A Sb-on-Mg substitution in magnesium monoxide (MgO) (Fm-3m) (charge +3, defect conc. 1E20 cm-3, w/o free-carrier scattering) was studied in HSE06 (partly with r2SCAN force constants) + T-matrix and Boltzmann transport (remark: the same calculation in r2SCAN missed its lab check on dopants that give free carriers), where its LTC at 300 K with the defect modelled solely by its mass difference ΔM equals 44.2 W/m-K.